DFT results

Task: estimate the vdW-DF-cx result for a 2D sheet of Ti₂ZrS₆ (remark: doubtful: the gap is so narrow that the bands may be inverted).
Answer: harmonic mean of the directional hole effective masses 0.166 mₑ